r2SCAN with semicore states gives an O atom (bonded to 1 In and 2 Ga at 1.87 to 2.10 Å) in amorphous indium-gallium oxide (1:2 In:Ga) (pristine, quenched model 2) (remark: such values missed their lab check; a learned potential made the glass) a ¹⁷O C_Q of 5.16 MHz.
rev-vdW-DF2//r2SCAN+rVV10 gives the etch step *OH + *OH → *O + H2O(g) (H2O forming from OH and a neighbouring OH; once the site has reacted with 2 HCl) on bare a-HfO2 slab (in-plane supercell area: 1.19 nm2) (remark: not checked against measurements; one patch of a glass that a learned potential made; the initial surface may have a lower form) a forward activation energy of 1.12 eV and a reverse barrier from the adsorbed products of 0.35 eV.
LDA on r2SCAN+rVV10 geometries predicts that wurtzite AlN with Mg replacing Al at the 180° domain wall on (21-30) (IDB* wall with one kink per 2.5 unit cells, moving by kink propagation, q = -1, wall area per defect 123 Å²) (remark: not checked against measurements) has a domain-wall motion barrier without the defect, for the same wall area of 1.448 eV.
ωB97M-V//ωB97X-D3(BJ) predicts that gaseous AlH(vinyl) (name: hydrido(vinyl)aluminium) has a proportion of Al 3p character in the extra electron's orbital in the optimised anion structure of 48 %, a proportion of Al 3s character in the extra electron's orbital in the optimised anion structure of 32 %, a proportion of H 1s character in the extra electron's orbital in the optimised anion structure of 9 %, a proportion of C 2p character in the extra electron's orbital in the optimised anion structure of 5 %, a residual weight of the relaxed anion's extra-electron orbital after projecting out the occupied free-atom shells of 4 % and an excess-electron orbital RMS radius (optimised anion) of 2.1 Å.